r2SCAN+rVV10 run on Cu2GaBS4 [I-42m], (102) facet finished: ionization energy = 5.50 eV
r2SCAN run on Sr3O2(SO4) [Cmc2_1] finished: ΔH_f = -2.54 eV per atom
r2SCAN run on BaHfAl [Pmmm] finished: net spin moment = 0.02 μB/atom
PBEsol run on Ti4NbAl [P3m1] finished: net spin moment = 0.00 μB/atom
r2SCAN+U run on FeSbO4 [I41md] finished: net spin moment = 0.00 μB/atom
r2SCAN run on Sr2Mn2ZnAs2O2 [I4/mmm] finished: largest atom-resolved magnetic moment = 3.89 Bohr magnetons, spontaneous magnetization = 0.00 T, energy change from FM to the most stable non-FM ordering = -502 meV per magnetic atom
r2SCAN run on LiB2O2N [I-4m2] finished: cell volume per atom = 6.7 Å³ per atom
r2SCAN run on Cr2CoGa [P2_1/m] finished: net spin moment = 0.00 μB/atom
HSE06 run on Be6SiC4 [P-4m2] finished: calculated E_gap = 1.69 eV
r2SCAN run on Ba2MgTeO6 [Fm-3m] finished: shear modulus of elasticity = 80 GPa, modulus of elasticity in tension = 198 GPa
r2SCAN run on LaZnO2 [P2_1/c] finished: cell volume per atom = 16.7 Å³ per atom
r2SCAN run on Mn2Co3Ge [R-3m] finished: E(lowest collinear) − E(spin spiral) = 0.0 meV per magnetic atom, magnitude of the spin-spiral wave vector q = 0 ° per nm, deviation from collinearity of the nearest mutually rotated spins in the spin spiral = 0.00 °
spin-polarised G₀W₀@r2SCAN+U (with r2SCAN+U's spin-orbit coupling added) run on ScV2O6 [Cm], start: r²SCAN+U finished: lowest unoccupied d level relative to the conduction band minimum from G₀W₀ on top of r²SCAN+U including spin-orbit coupling = 0.00 eV
r2SCAN run on AcCo2Si2 [I4/mmm] finished: K_0 = 92 GPa
r2SCAN run on MgSe [I-4], without spin polarization finished: density = 2.97 g cm⁻³, energy of cohesion = 3.39 eV per atom; vs experiment: MgSe (cubic): density = 4.2 g/cm³; MgSe (phase not stated): cohesive energy = 662 kJ/mol (heats of formation)
r2SCAN+U run on AuHfTiO5 [Pbcn] finished: ΔH_f = -2.71 eV per atom